Simulation summary

With r²SCAN, we obtain for CdPb₂F₆ in P3̄m1 a volume of 15.9 Å³ per atom. With r²SCAN, we obtain for Bi₂Si₆O₁₅ in P6₃/m a volume of 13.9 Å³ per atom. Calculations on antiperovskite PbLa₃C with r2SCAN+rVV10 yield a volume of 28.4 Å³ per atom. With r²SCAN, we obtain for Sn₃O₄ in P2₁/c a volume of 16.8 Å³ per atom. Calculations on BiInAu₃ in P2₁/c with r2SCAN+rVV10 yield a volume of 22.2 Å³ per atom. With r²SCAN, we obtain for Ag₁₁Sb in R3̄m a volume of 18.0 Å³ per atom. Calculations on ScAgBaTe₃ in Cmcm with r2SCAN+rVV10 yield a volume of 30.3 Å³ per atom. Calculations on Ba2Ca9Sb6 in P-31m with GGA-PBE yield a volume of 35.1 Å³ per atom.